cubic Al2LaSc (Fm-3m, no. 225), neutral Sc-on-La antisite defect (Sc_La), 64-atom supercell, referenced to the pure elements by r²SCAN-L (remark: doubtful: it includes the strain energy of another functional's geometry) -> ΔEf 0.08 eV